Calculated properties

FeAl5 (Pmma), (001) surface, 6.9 Å film / r2SCAN+rVV10 / density of states within about 0.2 eV of the Fermi energy 0.490 states/eV per atom
NbWSSe3 (Pmn21), sheet, 1 monolayer / rVV10 / density of states within about 0.2 eV of the Fermi energy 0.493 states/eV per atom
IrNiCuAl, (110) film, around 8 angstroms thick, outermost aluminum swapped out for gallium / r²SCAN / density of states within about 0.2 eV of the Fermi energy 0.670 states/eV per atom
ditantalum silicide (I4/mcm), (100)-oriented surface, 9.2-Å-thick slab / GGA-PBEsol / density of states within about 0.2 eV of the Fermi energy 0.875 states/eV per atom
YNi2Zn4 (P42/mnm), (001)-oriented surface, 4.0-Å-thick slab / r²SCAN / density of states within about 0.2 eV of the Fermi energy 0.588 states/eV per atom
MnRhNiAl (F-43m), (110)-oriented surface, 6.2-Å-thick slab / GGA-PBEsol / density of states within about 0.2 eV of the Fermi energy 0.738 states/eV per atom / spin polarization near the Fermi level -10.85 % / highest spin magnetic moment among all atomic sites 3.739 Bohr magnetons
ScNi2Sb (P63/mmc) / r²SCAN / density of states within about 0.2 eV of the Fermi energy 0.646 states/eV per atom
ErCu2Si2 (I4/mmm) / r²SCAN / density of states within about 0.2 eV of the Fermi energy 1.131 states/eV per atom / spin polarization near the Fermi level -77.95 % / highest spin magnetic moment among all atomic sites 2.621 Bohr magnetons
Ag4Cu (I4/m), (100) surface, 9.5 Å film / GGA-PBEsol (remark: doubtful) / density of states within about 0.2 eV of the Fermi energy 0.260 states/eV per atom
Sc2TeSe (P-6m2), (11-20)-oriented surface, 5.8-Å-thick slab / WC / density of states within about 0.2 eV of the Fermi energy 0.757 states/eV per atom
Zr3Au (P4/mmm), (110) surface, 4.5 Å film / HISS+SOC / density of states within about 0.2 eV of the Fermi energy 0.791 states/eV per atom
VPd (P4/nmm) / LDA / density of states within about 0.2 eV of the Fermi energy 1.042 states/eV per atom
RuPdO4 (Cmmm) / GGA-PBEsol / density of states within about 0.2 eV of the Fermi energy 0.628 states/eV per atom
LaNiCuAl2 (P4/nmm) / WC / density of states within about 0.2 eV of the Fermi energy 0.875 states/eV per atom
AuGa, (10-10) film, around 10 angstroms thick, outermost gallium swapped out for indium / vdW-DF-cx / density of states within about 0.2 eV of the Fermi energy 0.409 states/eV per atom
Rh8Ni (I4/mmm), (110)-oriented surface, 16.9-Å-thick slab / GGA-PBEsol / density of states within about 0.2 eV of the Fermi energy 1.628 states/eV per atom
Y2HfGa2 (P4/mbm), (100)-oriented surface, 10.9-Å-thick slab / r²SCAN / density of states within about 0.2 eV of the Fermi energy 0.957 states/eV per atom
Y2GeSb, (001) film, thickness: approx. 8 Å, indexing: ordered cell, substitution: Sc for outermost Y / r²SCAN / density of states within about 0.2 eV of the Fermi energy 0.460 states/eV per atom
La3Ag2Al4 (C2/m), (110)-oriented surface, 8.5-Å-thick slab / vdW-DF-C09 / density of states within about 0.2 eV of the Fermi energy 0.821 states/eV per atom
PtZn3 (I4/mmm), (100) surface, 5.7 Å film / GGA-PBEsol (remark: doubtful) / density of states within about 0.2 eV of the Fermi energy 0.290 states/eV per atom
La2InGe (Amm2) / r²SCAN / density of states within about 0.2 eV of the Fermi energy 0.941 states/eV per atom / mean magnitude of the group velocity on the Fermi surface 2.384 10⁵ m/s
PdAu2Sn2Sb2 (C2/m), (110)-oriented surface, 7.9-Å-thick slab / GGA-PBEsol / density of states within about 0.2 eV of the Fermi energy 0.382 states/eV per atom
NbWMoSe6 (Cm) / r2SCAN+D3(BJ) / density of states within about 0.2 eV of the Fermi energy 0.391 states/eV per atom
Nb5W2 (I4/mmm), (100)-oriented surface, 6.4-Å-thick slab / HSE06 / density of states within about 0.2 eV of the Fermi energy 0.886 states/eV per atom